Simulation summary

Crystal & Symmetry & Case & Method & Remark & Result \\
\hline
MoCd12 & Im-3 & - & r2SCAN meta-GGA & - & cell volume per atom 21.6 Å³ per atom \\
Al2Se3S2 & Cm & +1% uniaxial strain along [010] & r2SCAN meta-GGA & doubtful: two programs disagree under PBEsol & hole effective mass (harmonic mean over directions) 2.800 m_0 \\
Ta2CrGe3C6 & P3m1 & - & DFT-LDA & doubtful: it includes the strain energy of another functional's geometry & formation energy per atom 0.45 eV per atom \\
Ir4Rh4Zn4Al3Ge & P-42m & - & DFT (PBEsol) & - & cell volume per atom 13.3 Å³ per atom \\